{"formula": "HgGaSbTe", "sg": "No. 160", "xc": "r2SCAN+rVV10", "stiffness matrix element C11 [GPa]": 79.0, "stiffness matrix element C12 [GPa]": 30.5, "stiffness matrix element C13 [GPa]": 30.3, "stiffness matrix element C33 [GPa]": 98.4, "stiffness matrix element C44 [GPa]": 20.1, "stiffness matrix element C14 [GPa]": -7.4}
{"formula": "Sc3Mg3CuGe2", "sg": "No. 189", "xc": "r²SCAN", "Ge-site Vzz [×10²¹ V/m²]": -3.31, "asymmetry parameter η of the Ge EFG tensor": 0.00, "unsigned quadrupole coupling constant (QCC) of Ge [MHz]": 15.7, "position of the highest-frequency peak in the germanium NQR spectrum [MHz]": 2.62}
{"formula": "MnAu6Sn", "sg": "No. 12", "case": "Sn-119 Moessbauer spectrometry", "xc": "r²SCAN", "Sn Mössbauer isomer shift with respect to CaSnO3 or SnO2 [mm/s]": 2.26, "Sn quadrupole splitting [mm/s]": -0.39, "Sn-site Vzz [×10²¹ V/m²]": 4.61, "asymmetry parameter η of the Sn EFG tensor": 0.36}
{"formula": "Pd5Pt4Al4", "sg": "No. 87", "xc": "r²SCAN", "imaginary part of the interband dielectric function at 0.5 eV": 83, "imaginary part of the interband dielectric function at 0.75 eV": 37, "imaginary part of the interband dielectric function at 1 eV": 34, "imaginary part of the interband dielectric function at 1.25 eV": 28, "imaginary part of the interband dielectric function at 1.5 eV": 23, "imaginary part of the interband dielectric function at 2 eV": 18}
{"formula": "TlCaTeI", "sg": "No. 160", "xc": "r2SCAN shifted to the HSE06 gap+SOC", "theoretical absorption threshold measured from the band-gap energy [eV]": 0.63, "absorption threshold for vertical transitions at α = 10 μm⁻¹ [eV]": 3.11, "α at 589 nm (direct transitions only) [per μm]": 0.00, "η_max of an ideal 0.5 μm thick solar cell (direct transitions only) [%]": 6.1}
{"formula": "CaRuIrGe2", "sg": "I-4m2", "xc": "r²SCAN", "remark": "metallic, and in good metals electrons carry most of the heat", "bulk/shear modulus ratio": 1.87, "longitudinal acoustic velocity [km/s]": 4.88, "shear sound velocity [km/s]": 2.73, "mean sound velocity vm [km/s]": 3.03, "Debye characteristic temperature [K]": 345, "minimal lattice thermal conductivity (k_min) [W/mK]": 0.84}
{"formula": "Sr2AuIn5", "sg": "Cmcm", "xc": "r²SCAN", "absorption cross section per unit volume of a small sphere in water from 400 to 700 nm [μm²/μm³]": 14, "absorption cross section per unit volume of a small sphere in water from 700 to 1350 nm [μm²/μm³]": 4.2}
{"formula": "LaIn2GaBr6", "sg": "No. 146", "xc": "r2SCAN+rVV10", "m*_DOS (electrons) [mₑ]": 4.8, "effective density of states in the conduction band at room temperature [cm^-3]": 2.6e+20, "energy separation to the next conduction band [eV]": 0.06, "hole effective mass [mₑ]": 1.0, "DOS effective mass m*_DOS (holes) [mₑ]": 1.0, "valence band effective density of states Nv at room temperature [cm^-3]": 2.6e+19}
{"formula": "LiSnI3", "sg": "No. 36", "xc": "r2SCAN+rVV10", "theoretical Eg (direct) [eV]": 2.57, "theoretical band gap including spin-orbit coupling [eV]": 2.21}
{"formula": "LaHfNi2", "sg": "P4/mmm", "xc": "r²SCAN", "ωp [eV]": 4.99, "r.m.s. Fermi speed [×10⁵ m/s]": 4.59, "product of electrical resistivity ρ and carrier mean free path λ [×10⁻¹⁶ Ω m²]": 9.71, "minimum plasma frequency [eV]": 3.90, "maximum plasma energy ħω_p [eV]": 5.45, "product of resistivity and electron mean free path along the most favourable axis [×10⁻¹⁶ Ω m²]": 8.32}
{"formula": "C11H8CdClN3S", "sg": "No. 2", "xc": "r2SCAN+rVV10", "hole mass 3° off the a-axis [mₑ]": 2.9, "mh* at 21° from [01−1] [mₑ]": 8.1, "mh at 15° to the (001) plane normal [mₑ]": 26}
{"formula": "Sr2LaSe3", "sg": "No. 164", "xc": "r2SCAN+rVV10", "compression modulus [GPa]": 55}